First-principles data

compound, symmetry, method, result
NbNaS₆, #9, r2SCAN meta-GGA, stiffness matrix element C11 28.4 GPa; stiffness matrix element C12 16.4 GPa; stiffness matrix element C13 18.1 GPa; stiffness matrix element C22 30.5 GPa; stiffness matrix element C23 13.8 GPa; stiffness matrix element C33 69.9 GPa
RuTa₂Hf, #71, r2SCAN meta-GGA, stiffness matrix element C44 102 GPa; stiffness matrix element C55 87.4 GPa; stiffness matrix element C66 92.0 GPa
Tl₃BSe₃, #11, r²SCAN+rVV10, stiffness matrix element C46 4.3 GPa
Zn₃LaCa₂, #123, r2SCAN meta-GGA, stiffness matrix element C11 56.3 GPa; stiffness matrix element C12 30.5 GPa; stiffness matrix element C13 29.5 GPa; stiffness matrix element C33 58.3 GPa; stiffness matrix element C44 29.1 GPa; stiffness matrix element C66 33.2 GPa
RbPO2F2, Pnma, r2SCAN meta-GGA, stiffness matrix element C44 10.9 GPa; stiffness matrix element C55 7.0 GPa; stiffness matrix element C66 12.7 GPa
FeSeS, #14, r2SCAN meta-GGA, stiffness matrix element C46 -18.3 GPa
Rh₂Eu₅, #15, r2SCAN meta-GGA, stiffness matrix element C11 54.3 GPa; stiffness matrix element C12 23.1 GPa; stiffness matrix element C13 27.1 GPa; stiffness matrix element C22 47.6 GPa; stiffness matrix element C23 28.6 GPa; stiffness matrix element C33 60.0 GPa
HoSeF, #62, r2SCAN meta-GGA, stiffness matrix element C11 116 GPa; stiffness matrix element C12 47.3 GPa; stiffness matrix element C13 79.6 GPa; stiffness matrix element C22 159 GPa; stiffness matrix element C23 51.3 GPa; stiffness matrix element C33 115 GPa
Zr₄SbN₂S, #187, r2SCAN meta-GGA, stiffness matrix element C11 259 GPa; stiffness matrix element C12 99.6 GPa; stiffness matrix element C13 117 GPa; stiffness matrix element C33 298 GPa; stiffness matrix element C44 117 GPa
Ni₄ZrHf₂Ge₂Si₂, #71, r2SCAN meta-GGA, stiffness matrix element C11 321 GPa; stiffness matrix element C12 122 GPa; stiffness matrix element C13 99.3 GPa; stiffness matrix element C22 309 GPa; stiffness matrix element C23 92.0 GPa; stiffness matrix element C33 349 GPa
SrHf₄As₆O₂₄, #148, r2SCAN meta-GGA, stiffness matrix element C11 84.3 GPa; stiffness matrix element C12 9.6 GPa; stiffness matrix element C13 44.4 GPa; stiffness matrix element C33 127 GPa; stiffness matrix element C44 53.5 GPa; stiffness matrix element C14 -10.5 GPa
La₅Sb₄S, #87, r²SCAN+rVV10, stiffness matrix element C16 20.1 GPa
C₁₂H₁₆CoN₆O₂S₂, #2, r²SCAN+rVV10, stiffness matrix element C11 22.8 GPa; stiffness matrix element C12 5.9 GPa; stiffness matrix element C13 13.5 GPa; stiffness matrix element C22 37.1 GPa; stiffness matrix element C23 2.7 GPa; stiffness matrix element C33 25.5 GPa
GaV₃Ta₂, #166, r2SCAN meta-GGA, stiffness matrix element C11 275 GPa; stiffness matrix element C12 165 GPa; stiffness matrix element C13 136 GPa; stiffness matrix element C33 359 GPa; stiffness matrix element C44 90.9 GPa; stiffness matrix element C14 8.3 GPa
FeVZr, #74, r2SCAN meta-GGA, stiffness matrix element C44 64.6 GPa; stiffness matrix element C55 71.4 GPa; stiffness matrix element C66 59.8 GPa
In₃Sb, #47, r²SCAN+rVV10, stiffness matrix element C44 21.9 GPa; stiffness matrix element C55 8.9 GPa; stiffness matrix element C66 6.6 GPa
AlInAg₂Se₄, #82, r²SCAN+rVV10, stiffness matrix element C11 72.4 GPa; stiffness matrix element C12 52.0 GPa; stiffness matrix element C13 50.6 GPa; stiffness matrix element C33 63.4 GPa; stiffness matrix element C44 16.1 GPa; stiffness matrix element C66 22.0 GPa
Co₂YLaSi₄, #38, r2SCAN meta-GGA, stiffness matrix element C11 217 GPa; stiffness matrix element C12 63.5 GPa; stiffness matrix element C13 94.6 GPa; stiffness matrix element C22 187 GPa; stiffness matrix element C23 80.1 GPa; stiffness matrix element C33 197 GPa
Rh₂NiZr₃, #65, r2SCAN meta-GGA, stiffness matrix element C44 37.0 GPa; stiffness matrix element C55 39.4 GPa; stiffness matrix element C66 25.1 GPa
Ta4WMn5, P4/mmm, r2SCAN meta-GGA, stiffness matrix element C11 510 GPa; stiffness matrix element C12 143 GPa; stiffness matrix element C13 142 GPa; stiffness matrix element C33 509 GPa; stiffness matrix element C44 106 GPa; stiffness matrix element C66 106 GPa
In₂Pt₃Pd₂, #12, r2SCAN meta-GGA, stiffness matrix element C46 16.7 GPa
C4H6O4, P21/c, r²SCAN+rVV10, stiffness matrix element C46 -1.2 GPa
RhMg₂LaBa, #123, r2SCAN meta-GGA, stiffness matrix element C11 73.8 GPa; stiffness matrix element C12 7.1 GPa; stiffness matrix element C13 21.7 GPa; stiffness matrix element C33 133 GPa; stiffness matrix element C44 18.2 GPa; stiffness matrix element C66 10.0 GPa
RuFe₃V₄, #123, r2SCAN meta-GGA, stiffness matrix element C11 272 GPa; stiffness matrix element C12 94.3 GPa; stiffness matrix element C13 109 GPa; stiffness matrix element C33 254 GPa; stiffness matrix element C44 95.8 GPa; stiffness matrix element C66 73.3 GPa
VO(SeO₃)·H₂O, #2, r²SCAN+U+rVV10, stiffness matrix element C11 72.6 GPa; stiffness matrix element C12 25.7 GPa; stiffness matrix element C13 18.3 GPa; stiffness matrix element C22 141 GPa; stiffness matrix element C23 18.7 GPa; stiffness matrix element C33 161 GPa
CaHfAs₂O₈, #12, r2SCAN meta-GGA, stiffness matrix element C11 79.2 GPa; stiffness matrix element C12 51.8 GPa; stiffness matrix element C13 29.2 GPa; stiffness matrix element C22 207 GPa; stiffness matrix element C23 50.8 GPa; stiffness matrix element C33 101 GPa
C₉H₆CoN₈O₂, #5, r²SCAN+rVV10, stiffness matrix element C44 19.2 GPa; stiffness matrix element C55 11.8 GPa; stiffness matrix element C66 8.0 GPa; stiffness matrix element C15 -2.6 GPa; stiffness matrix element C25 -4.7 GPa; stiffness matrix element C35 -20.6 GPa
FeNiMg₁₄O₁₆, #47, r²SCAN+U, stiffness matrix element C44 139 GPa; stiffness matrix element C55 139 GPa; stiffness matrix element C66 141 GPa
Sn₃NiZr₅, #193, r2SCAN meta-GGA, stiffness matrix element C11 214 GPa; stiffness matrix element C12 88.3 GPa; stiffness matrix element C13 65.1 GPa; stiffness matrix element C33 196 GPa; stiffness matrix element C44 62.4 GPa
Bi₂Y₄PTe, #10, r²SCAN+rVV10, stiffness matrix element C44 59.9 GPa; stiffness matrix element C55 58.1 GPa; stiffness matrix element C66 44.5 GPa; stiffness matrix element C15 -18.8 GPa; stiffness matrix element C25 20.3 GPa; stiffness matrix element C35 -0.1 GPa
MnSc₃C₄, #71, r2SCAN meta-GGA, stiffness matrix element C44 132 GPa; stiffness matrix element C55 122 GPa; stiffness matrix element C66 131 GPa
Au₃Ag₅S₄, #1, r2SCAN meta-GGA, stiffness matrix element C44 17.0 GPa; stiffness matrix element C55 13.9 GPa; stiffness matrix element C66 14.7 GPa; stiffness matrix element C14 6.1 GPa; stiffness matrix element C15 -3.0 GPa; stiffness matrix element C16 0.2 GPa